Compound  Space group  System  Theory  Remark  Result
GaAlNP  P3m1  +1.5% uniaxial strain along [0001]  HSE06  -  computed band gap 0.00 eV
Cd2SnO4  Pbam  +2.4% biaxial strain in the (100) plane, other dimensions held  r²SCAN  without LO-TO splitting  highest optical phonon frequency at Γ 586 cm⁻¹
Y3Co2Ga  P4/mmm  -  PBEsol+SOC  -  net spin moment 0.16 Bohr magnetons per atom
β-TiBr3  P63/mcm  at 2 GPa  PBEsol+DMFT  -  long-time d-shell moment in the paramagnet (maximum over sites) 0.419 Bohr magnetons; max. instantaneous d moment 1.438 Bohr magnetons; QP mass enhancement 1.430
HfTeH₂  R3m, rhombohedral  -  vdW-DF-cx  without LO-TO splitting  highest optical phonon frequency at Γ 1297 cm⁻¹
In₆As₅N  P31m, trigonal  +1% biaxial strain in (101̄0), no Poisson relaxation  r²SCAN+D4  -  strain energy E_s 2.423 meV per atom; ⟨σ_∥⟩ (tension positive) 1.507 GPa
Rb2PdSSe  Imm2  -  r²SCAN+D3(BJ)-ATM  -  m_e* 0.74 m₀
Ni₂CuIn  Fm3̄m, cubic  -  SevenNet-0 (machine-learned potential)  without LO-TO splitting  highest optical phonon frequency at Γ 195 cm⁻¹
Ti5VAl2C4  P-3m1  -  HSE06  -  computed band gap 0.00 eV
HfCoPt₂  P4/mmm, tetragonal  -  rev-vdW-DF2  -  net spin moment 0.21 Bohr magnetons per atom
TlNaS  P4/nmm, tetragonal  -  rSCAN  -  computed band gap 1.61 eV
SrCuZn2Sn  Imm2  on the lattice of SrAuZn2Sn  HSE06  -  computed band gap 0.00 eV
ZnGePAs  R3m, rhombohedral  2 GPa  OFR2  -  atomic volume 20.6 Å³/atom
BaSrAl₂Ga₂O₈  P3̄, trigonal  +1% biaxial strain in (0001), no Poisson relaxation  DD-RSH-CAM  -  computed minimum direct energy gap 7.381 eV
TaZr₂  P6/mmm, hexagonal  -  r²SCAN  without LO-TO splitting  highest optical phonon frequency at Γ 181 cm⁻¹
chalcopyrite AgAlS2  I-42d  +2.4% biaxial strain in the (110) plane  GGA-PBEsol  -  frequency of the lowest Γ-point optical mode (negative values denote imaginary frequencies) 37.71 cm⁻¹
Hg2SeS  C2/m  -  HSE06  -  frequency of the lowest Γ-point optical mode (negative values denote imaginary frequencies) -88.71 cm⁻¹
Sr₂MgAs₂  Cmc2₁, orthorhombic  -  PET-MAD-S 1.6 (machine-learned potential)  -  atomic volume 28.8 Å³/atom
MgZnGeS₄  I4̄, tetragonal  -  GGA-PBEsol  -  frequency of the lowest Γ-point optical mode (negative values denote imaginary frequencies) 101.0 cm⁻¹; average ε_∞ 5.812; mean long-wavelength refractive index 2.411; birefringence (n_e − n_o) 0.093
ReNi₅  Cmmm, orthorhombic  -  r²SCAN  -  density ρ 11.97 g cm⁻³; avg. NN distance r_NN 2.480 Å; lattice constant a 3.542 Å; unit-cell parameter b 10.56 Å; lattice parameter c 3.558 Å; mean bond length between the Re site and its 12 nearest neighbours 2.496 Å
Ga2Se2Te  R3m  on the lattice of Sb2Se2Te  r²SCAN+rVV10  -  density of states within about 0.2 eV of the Fermi energy 0.338 states/eV per atom
Y₂AlN₃  Immm, orthorhombic  (010) in-plane biaxial strain of +1.6%  r²SCAN  without LO-TO splitting  highest optical phonon frequency at Γ 570 cm⁻¹
KZnP  P6̄m2, hexagonal  -  RPA@r²SCAN  -  enthalpy of formation -0.55 eV atom⁻¹
PtCu₃  C2/m, monoclinic  -  N12  -  density of states within about 0.2 eV of the Fermi energy 0.325 states/eV per atom; mean carrier speed at the Fermi energy 7.369 10⁵ m/s